Calculated properties

formula; system; method; remark; result
Σ53 (720)[001] symmetric tilt grain boundary in fcc Rh; -; RPBE; the same calculation in r2SCAN missed its lab check; grain boundary energy 1.507 J m-2
the Σ7 (321)[-111] symmetric tilt grain boundary in CsCl-type IrAl; -; RPBE; not checked against measurements; grain boundary energy 0.992 J m-2
(031) TB in monoclinic HfO₂; -; DFT-PBEsol; not checked against measurements; grain boundary energy 1.556 J m-2
the Σ9 (114)[1-10] symmetric tilt grain boundary in bcc Mo; -; DFT (r2SCAN); this method missed its lab check; "grain boundary energy 2.092 J m-2; excess volume per unit area 0.28 angstrom"
the Σ17 (530)[001] symmetric tilt grain boundary in fcc Cu; -; DFT (r2SCAN); this method missed its lab check; "grain boundary energy 0.918 J m-2; excess volume per unit area 0.29 angstrom"
Σ11(113)[1-10] symmetric tilt GB in fcc Ir; -; DFT-PBEsol; the same calculation in r2SCAN missed its lab check; grain boundary energy 0.658 J m-2
Σ7 (312) twin boundary in B20 CoSi; -; RPBE; not checked against measurements; grain boundary energy 1.098 J m-2
Σ43 (335)[1-10] symmetric tilt grain boundary in fcc Al; -; DFT (r2SCAN); this method missed its lab check; "grain boundary energy 0.563 J m-2; excess volume per unit area 0.28 angstrom"
Σ51 (117)[1-10] symmetric tilt grain boundary in CsCl-type RhAl; -; DFT (r2SCAN); not checked against measurements; "grain boundary energy 1.336 J m-2; excess volume per unit area 0.36 angstrom"
(33-64) twin in TaN (WC prototype); -; DFT (r2SCAN); "not checked against measurements; a lower structure may exist"; "grain boundary energy 3.596 J m-2; excess volume per unit area 1.04 angstrom"
(311) twin boundary of C54-type TiSi₂; axes labelled shortest to longest as a, b, c; DFT-PBEsol; not checked against measurements; grain boundary energy 1.311 J m-2
Σ5 (310)[001] symmetric tilt grain boundary in CsCl-type NiAl; -; DFT-PBEsol; not checked against measurements; grain boundary energy 1.160 J m-2
asymmetric 55° (-11 7 4 1)/(-3 4 -1 -6) grain boundary in hcp Ru; -; DFT-PBEsol; not checked against measurements; grain boundary energy 2.34 J m-2
the (22-41) twin boundary in WC-type MoP; -; DFT-PBEsol; not checked against measurements; grain boundary energy 1.928 J m-2
Σ9 (221)[1-10] symmetric tilt grain boundary in diamond-cubic Ge; -; DFT (r2SCAN); not checked against measurements; "grain boundary energy 0.194 J m-2; excess volume per unit area 0.08 angstrom"
asymmetric 48.9° grain boundary (1 -4 0)/(-10 -2 7) (Σ51) in bcc Nb; -; DFT-PBEsol; "not checked against measurements; may depend on the cell's size"; grain boundary energy 1.31 J m-2
66-degree asymmetric boundary joining the (3 -2 5) and (-4 -1 5) faces of two MnP-type NiSi grains; -; RPBE; "not checked against measurements; a lower structure may exist; may depend on the cell's size"; grain boundary energy 0.95 J m-2
the Σ13 (320)[001] symmetric tilt grain boundary in rock-salt ZrN; -; DFT (r2SCAN); not checked against measurements; "grain boundary energy 2.019 J m-2; excess volume per unit area 0.40 angstrom"
Σ5 (740)/(810)[001] asymmetric tilt grain boundary in diamond-cubic Si; -; DFT (r2SCAN); not checked against measurements; "grain boundary energy 0.434 J m-2; excess volume per unit area 0.12 angstrom"
(433) twin grain boundary of β-Sn; -; DFT-PBEsol; "the same calculation in r2SCAN missed its lab check; a lower structure may exist; may depend on the cell's size; the boundary is a wide layer; sensitive to the k-points"; grain boundary energy 0.284 J m-2
Σ21 (541)[-111] symmetric tilt grain boundary in bcc Fe; -; DFT-PBEsol; the same calculation in r2SCAN missed its lab check; grain boundary energy 1.739 J m-2
Σ51 (117)[1-10] symmetric tilt grain boundary in fluorite CoSi2; -; DFT (r2SCAN); "not checked against measurements; may depend on the cell's size"; "grain boundary energy 1.118 J m-2; excess volume per unit area 0.10 angstrom"
(104)[010] symmetric tilt boundary of C11b-MoSi₂; -; RPBE; not checked against measurements; grain boundary energy 1.597 J m-2
Σ31 (7-32)[11-2] symmetric tilt grain boundary in rock-salt TiN; -; DFT-PBEsol; not checked against measurements; grain boundary energy 2.829 J m-2
Σ73 (1 1 12)[1-10] symmetric tilt grain boundary in bcc Ta; -; DFT-PBEsol; the same calculation in r2SCAN missed its lab check; grain boundary energy 0.999 J m-2
Σ3 (111)[1-10] symmetric tilt grain boundary in diamond-cubic C; -; RPA; "not checked against measurements; a coarse k-mesh"; grain boundary energy 0.138 J m-2
fcc Au Σ5 (310)[001] symmetric tilt grain boundary; -; DFT-PBEsol; the same calculation in r2SCAN missed its lab check; grain boundary energy 0.541 J m-2
the Σ59 (553)[1-10] symmetric tilt grain boundary in fluorite NiSi2; -; DFT-PBEsol; not checked against measurements; grain boundary energy 0.939 J m-2
Σ83 (119)[1-10] symmetric tilt grain boundary in rock-salt TiC; -; DFT-PBEsol; "not checked against measurements; a lower structure may exist"; grain boundary energy 2.084 J m-2
asymmetric 27.8° grain boundary (2 -8 7)/(-10 4 1) (Σ13) in CsCl-type RuAl; -; DFT-PBEsol; "not checked against measurements; a lower structure may exist"; grain boundary energy 1.77 J m-2
(20-23)/(20-23) symmetric tilt interface with common [1-210] axis between two grains of hcp Re; -; RPBE; the same calculation in r2SCAN missed its lab check; grain boundary energy 1.433 J m-2
Σ51 (117)[1-10] symmetric tilt grain boundary in rock-salt HfN; -; RPBE; "not checked against measurements; may depend on the cell's size"; grain boundary energy 1.560 J m-2